DFT results

Formula; System; Theory; Remark; Result
gaseous TiCl2(NEtMe); name: dichloro(ethylmethylamido)titanium; ωB97M-V//ωB97X-D3(BJ); -; "weight of Ti-centered 3d orbitals in the relaxed anion's excess-electron orbital 91 %; contribution from outside the free atoms' occupied shells to the extra electron's orbital in the optimised anion 4 %; rms radius of the added electron's orbital at the anion equilibrium geometry 1.2 Å"
gaseous TiClI; name: chloroiodotitanium; ωB97M-V//ωB97X-D3(BJ); a ground state's spin is unsure; "weight of Ti-centered 3d orbitals in the relaxed anion's excess-electron orbital 94 %; rms radius of the added electron's orbital at the anion equilibrium geometry 1.2 Å"
gaseous Ti(OMe)3(SMe); name: (methanethiolato)trimethoxotitanium; ωB97M-V//ωB97X-D3(BJ); -; "weight of Ti-centered 3d orbitals in the relaxed anion's excess-electron orbital 82 %; weight of O-centered 2p orbitals in the relaxed anion's excess-electron orbital 5 %; contribution from outside the free atoms' occupied shells to the extra electron's orbital in the optimised anion 8 %; rms radius of the added electron's orbital at the anion equilibrium geometry 1.2 Å"
gaseous TiMeF3; name: trifluoro(methyl)titanium; ωB97M-V//ωB97X-D3(BJ); -; "weight of Ti-centered 3d orbitals in the relaxed anion's excess-electron orbital 79 %; weight of F-centered 2p orbitals in the relaxed anion's excess-electron orbital 9 %; contribution from outside the free atoms' occupied shells to the extra electron's orbital in the optimised anion 9 %; rms radius of the added electron's orbital at the anion equilibrium geometry 1.1 Å"